Calculated properties

[r2SCAN+rVV10] trigonal Te(10-10) covered by zinc-blende ZnTe(110): interface separation energy = 0.39 J/m², shortest nearest-neighbour distance across the interface = 2.92 Å, interface dipole potential = 0.50 eV
[r2SCAN+rVV10] hexagonal Al5C3N(0001) covered by cubic GaAs(110): interface separation energy = 0.42 J/m², shortest nearest-neighbour distance across the interface = 2.21 Å, interface dipole potential = 0.60 eV
[r2SCAN+rVV10] Cr(110)/YOF(0001) interface (remark: this method failed a lab check: a work of adhesion's change between two substrates): work of interfacial separation per unit area = 0.65 J/m², adhesion energy Wad (capped at twice the metal's surface energy) = 0.65 J/m², wetting angle = 142 deg
[r2SCAN+rVV10] Cu(111) on LiCl(001) (rock salt structure) (remark: this method failed a lab check: a work of adhesion's change between two substrates): work of interfacial separation per unit area = 0.37 J/m², adhesion energy Wad (capped at twice the metal's surface energy) = 0.37 J/m², wetting angle = 143 deg
[r2SCAN+rVV10] trigonal Ta2C(01-11) covered by hexagonal La(0001): interface separation energy = 2.54 J/m², shortest nearest-neighbour distance across the interface = 2.71 Å, ΔΦ (La relative to Ta2C) = -1.17 eV
[r2SCAN+rVV10] Fm-3m Ni(111) on Fm-3m NaI(110) (remark: this method failed a lab check: work of separation): interface separation energy = 0.69 J/m²
[r2SCAN+rVV10] Ir(111) on Al2O3(0001) (corundum structure) (remark: this method failed a lab check: a work of adhesion's change between two substrates): work of interfacial separation per unit area = 1.11 J/m², adhesion energy Wad (capped at twice the metal's surface energy) = 1.11 J/m², wetting angle = 128 deg
[r2SCAN+rVV10] I41md NbAs(103) on Fd-3m La2Zr2O7(110) (remark: this method failed a lab check: work of separation): interface separation energy = 0.68 J/m²
[r2SCAN+rVV10] P-6m2 MoC(11-20) on I-42m Ag2ZnSnS4(103) (remark: this method failed a lab check: work of separation): interface separation energy = 2.42 J/m²
[r2SCAN+rVV10] P63/mmc NiAs(10-10) on Fd-3m Ge(111) (remark: this method failed a lab check: work of separation): interface separation energy = 1.51 J/m²
[r2SCAN+rVV10] Os(0001)/V-terminated V2AlC(0001) interface (remark: this method failed its lab check): work of interfacial separation per unit area = 6.37 J/m², adhesion energy Wad (capped at twice the metal's surface energy) = 6.37 J/m², wetting angle = 42 deg
[r2SCAN+rVV10] orthorhombic SnS(100) covered by hexagonal Zr3Al3C5(0001) (remark: this method failed a lab check: work of separation): interface separation energy = 1.21 J/m²
[r2SCAN+rVV10] Fm-3m LaSb(100) on Pm-3m ZrIr3(100): interface separation energy = 2.87 J/m², shortest nearest-neighbour distance across the interface = 2.64 Å, ΔΦ (LaSb relative to ZrIr3) = -1.41 eV
[r2SCAN+rVV10] monoclinic HfS3(001) covered by rhombohedral Pt3Te4(0001) (remark: this method failed a lab check: work of separation): interface separation energy = 0.34 J/m²
[r2SCAN+rVV10] Pm-3m NbRh3(111) on R-3 MgPSe3(0001) (remark: this method failed a lab check: work of separation): interface separation energy = 1.82 J/m²
[r2SCAN+rVV10] P6/mmm NdGa2(0001) on F-43m GaP(110) (remark: this method failed a lab check: work of separation): interface separation energy = 1.90 J/m²
[r2SCAN+rVV10] tetragonal Ga2AsP(100) [zincblende (110)] covered by rhombohedral KLuS2(10-14): interface separation energy = 0.69 J/m², shortest nearest-neighbour distance across the interface = 2.40 Å, interface dipole potential = -1.34 eV
[r2SCAN+rVV10] rhombohedral BaTiF6(10-10) covered by CsCl-type NdZn(100) (remark: this method failed a lab check: work of separation): interface separation energy = 1.05 J/m²
[r2SCAN+rVV10] Na(110)/Ta-terminated tungsten carbide-structured TaN(0001) interface: work of interfacial separation per unit area = 1.62 J/m², adhesion energy Wad (capped at twice the metal's surface energy) = 0.53 J/m², wetting angle = 0 deg, vertical distance across the interface = 2.86 Å
[r2SCAN+rVV10] monoclinic Al2O3(100) covered by zinc-blende AlSb(110): interface separation energy = 0.22 J/m², shortest nearest-neighbour distance across the interface = 3.37 Å, interface dipole potential = -0.09 eV
[r2SCAN+rVV10] monoclinic La2Si2O7(001) covered by cubic CaS(100): interface separation energy = 0.81 J/m², shortest nearest-neighbour distance across the interface = 2.24 Å, interface dipole potential = -0.02 eV
[r2SCAN+rVV10] rutile IrO2(110) covered by cubic LaMg2(100): interface separation energy = 4.62 J/m², shortest nearest-neighbour distance across the interface = 1.96 Å, ΔΦ (LaMg2 relative to IrO2) = -3.06 eV
[r2SCAN+rVV10] fluorite-type NiSi2(110) covered by pyrite CoS2(100): interface separation energy = 0.90 J/m², shortest nearest-neighbour distance across the interface = 2.20 Å, ΔΦ (CoS2 relative to NiSi2) = 0.16 eV
[r2SCAN+rVV10] C2/c LuNbO4(010) on P42/mnm GeO2(100): interface separation energy = 0.23 J/m², shortest nearest-neighbour distance across the interface = 2.69 Å, interface dipole potential = 0.06 eV
[r2SCAN+rVV10] L12 NbRh3(100) covered by rhombohedral LiPb(10-11): interface separation energy = 2.86 J/m², shortest nearest-neighbour distance across the interface = 2.69 Å, ΔΦ (LiPb relative to NbRh3) = -0.56 eV
[r2SCAN+rVV10] Pnma Co2Si(100) on Fd-3m C(100) (remark: this method failed a lab check: work of separation): interface separation energy = 4.68 J/m²
[r2SCAN+rVV10] Cu(001) on ScN(001) (rock salt structure) (remark: this method failed its lab check): work of interfacial separation per unit area = 1.58 J/m², adhesion energy Wad (capped at twice the metal's surface energy) = 1.58 J/m², wetting angle = 103 deg
[r2SCAN+rVV10] Ru(0001)/β-silicon nitride-structured Si3N4(10−10) interface (remark: this method failed its lab check): work of interfacial separation per unit area = 2.77 J/m², adhesion energy Wad (capped at twice the metal's surface energy) = 2.77 J/m², wetting angle = 98 deg
[r2SCAN+rVV10] cubic SrMg(100) covered by hexagonal Sm(0001): interface separation energy = 1.63 J/m², shortest nearest-neighbour distance across the interface = 3.13 Å, ΔΦ (Sm relative to SrMg) = 0.09 eV
[r2SCAN+rVV10] monoclinic V2O5(001) covered by cubic KBr(110): interface separation energy = 0.24 J/m², shortest nearest-neighbour distance across the interface = 2.61 Å, interface dipole potential = -1.18 eV
[r2SCAN+rVV10] P63/mmc Ti3Al(0001) on P6322 BaAl2O4(0001) (remark: this method failed a lab check: work of separation): interface separation energy = 2.20 J/m²
[r2SCAN+rVV10] cubic ZnFe2O4(110) covered by cubic BaF2(110): interface separation energy = 0.89 J/m², shortest nearest-neighbour distance across the interface = 2.01 Å, interface dipole potential = -1.56 eV